Calculated properties

Task: estimate the r²SCAN result for the (0001) NbZr₃C₄ surface (R3̄m, rhombohedral) (outermost layer a half layer of Nb, subsurface C).
Answer: change in distance of the outermost Nb atoms from the slab midplane on relaxation -0.29 Å

Task: estimate the HSE06 result for the (101) Na₅H₂₉I₂O₂₄ surface (P1̄, triclinic) (outermost layer 3 H, subsurface H, from the bulk band edges).
Answer: CBM depth below vacuum 3.2 eV

Q: What does r2SCAN with HSE06 band edges give for a Sr-site vacancy in MgSrB₂O₅ (P2₁/c, monoclinic) (remark: further charges may be stable)?
A: The unpaired electron count at charge -1 is 1 and the unpaired electron count at charge -2 is 0.00.

Task: estimate the r²SCAN result for a (001) slab of BaZrO₃ (BZO) (Imma, orthorhombic) (outermost layer a half layer of O, subsurface BaZrO).
Answer: mean in-plane tensile surface stress 0.2 N/m

Task: estimate the r²SCAN result for the (100) IrMnTiGe surface (F4̄3m, cubic) (outermost layer a half layer of MnIr, subsurface TiGe).
Answer: E_surf 2.8 J/m^2

Task: estimate the r²SCAN result for the (131) IrMn₅ surface (Cmmm, orthorhombic) (outermost layer IrMn5, subsurface IrMn5).
Answer: on-site magnetic moment μ of the outermost Mn atoms 3.96 μB

Task: estimate the HSE06 result for B incorporated on the Si sublattice complexed with a Cu interstitial in alpha-quartz silicon dioxide (remark: the host may rearrange around B_Si–Cu_i(-2); shallow levels aren't counted).
Answer: lowest stable charge state q_min -2 e

Q: What does r²SCAN give for a (001) slab of Mg(ClO₄)₂ (anhydrous magnesium perchlorate) (P2₁/c, monoclinic) (outermost layer a half layer of O, subsurface a half layer of O, a half layer of Cl, a half layer of O, a half layer of O and Mg)?
A: The computed E_gap at the surface is 6.43 eV.

Task: estimate the HSE06 result for the (021) HfCuTlS₃ surface (Cmcm, orthorhombic) (outermost layer S, subsurface Hf, from the bulk band edges).
Answer: CBM depth below vacuum 4.1 eV

Q: What does r2SCAN with HSE06 band edges give for Ho incorporated on the Hf sublattice in baddeleyite-type hafnium dioxide?
A: The no-phonon line energy for electron trapping by the defect in charge state 0 is 4.93 eV, the lattice relaxation energy for electron capture by the 0 charge state is 1.06 eV, the mean phonon energy ħω for electron capture at q = 0 is 48 meV, the S (Huang–Rhys, lower bound) for e⁻ capture at q = 0 is 21.9, the classical barrier for nonradiative electron capture in the 0 charge state is 3.55 eV and the luminescence band maximum for radiative capture of an electron by the defect with charge 0 is 3.87 eV.

Q: What does HSE06 give for F incorporated on the O sublattice in zircon scandium orthovanadate (remark: further charges may be stable)?
A: The full width at half maximum of the emission band at 300 K for hole capture at charge 0 is 0.82 eV.

Task: estimate the HSE06 result for vanadium incorporated on the Hf sublattice in HfCa₂O₄ (Pbam, orthorhombic).
Answer: (1+/0) defect level above the top of the valence band 1.66 eV, donor ionization energy (1+/0) 3.80 eV, acceptor ionization energy (0/1-) 3.10 eV, (0/1-) defect level below the bottom of the conduction band 2.36 eV, (1-/2-) defect level above the top of the valence band 4.68 eV and (1-/2-) defect level below the bottom of the conduction band 0.78 eV

Q: What does r2SCAN+U give for a pair of Ca_Ni and Ni_Ca antisite defects in Ni₇CaO₁₂ (Im3̄, cubic) (charge: 0)?
A: The formation energy of a pair of neighbouring anti-site defects is 2.84 eV.

Q: What does r2SCAN+rVV10 give for the (101) Y₂Se₂S surface (Immm, orthorhombic) (outermost layer YSe, subsurface S, from the bulk band edges)?
A: The ionization potential (IP) is 4.7 eV.

Q: What does r2SCAN with HSE06 band edges give for Cl on O's site in Cd3ZnO4 (Pmn21) (site 4b at 0.23 0.68 0.6) (remark: further charges may be stable; Its formation energy is below zero at every Fermi level, so either the crystal takes up this defect in bulk, or a competing phase that would limit it isn't listed)?
A: The (1+/0) defect level above the top of the valence band is 1.29 eV and the donor ionization energy (1+/0) is 0.01 eV.

Q: What does HSE06 give for S on Cl's site in KZn2(BO3)Cl2 (R32) (remark: further charges may be stable)?
A: The acceptor ionization energy (0/1-) is 2.97 eV and the (0/1-) defect level below the bottom of the conduction band is 2.61 eV.

Q: What does r²SCAN give for Si incorporated on the Ga sublattice complexed with Sn incorporated on the In sublattice in InGaZnO₄ (indium gallium zinc oxide) (P2/m, monoclinic) (an ordered alloy)?
A: The pair binding energy for Si_Ga¹⁺ + Sn_In¹⁺ -> (Si_Ga–Sn_In)²⁺ (> 0 is attractive) is -0.38 eV.

Task: estimate the r2SCAN+rVV10 result for the (11-1) surface of Ag2CdSnTe3S (Cm) (ending in Ag over Te, from the bulk band edges).
Answer: ionization potential (IP) 5.5 eV

Q: What does r2SCAN+rVV10 give for a pair of In_Te and Te_In antisite defects in In₂TeS₄ (I4/m, tetragonal) (charge: 0)?
A: The formation energy of a pair of neighbouring anti-site defects is 2.10 eV.

Q: What does r2SCAN+rVV10 give for the (201̄) V₅Te₈ surface (C2/m, monoclinic) (outermost layer V, subsurface Te)?
A: The work function Φ is 3.9 eV.

Q: What does r²SCAN give for a random substitutional alloy of LuAs₀.₂₅V₀.₇₅O₄ (I4₁/amd, tetragonal)?
A: The E_f is -3.1 eV/atom.

Task: estimate the r2SCAN+rVV10 result for the (100) C₂H₄CuN₈O₂ surface (P1̄, triclinic) (outermost layer H, subsurface 2 N).
Answer: E_surf 0.3 J/m^2

Q: What does r²SCAN give for a random substitutional alloy of Mg₀.₁₂₅Zn₀.₈₇₅GeO₃ (R3̄, rhombohedral)?
A: The ΔE_mix is -0.4 meV per atom, the regular-solution interaction parameter is -0.020 eV per shared site, the theoretical density is 6.10 g cm⁻³ and the excess volume relative to Vegard's law is 0.0 %.

Task: estimate the r²SCAN result for the (101) tetragonal chromium monoboride surface (outermost layer Cr, subsurface B and Cr).
Answer: change in distance of the outermost Cr atoms from the slab midplane on relaxation -0.06 Å